DFT results

DFT (r2SCAN) run on hexagonal WVS4 in P-6m2, #187 finished: magnetic moment = 0.16 μ_B/atom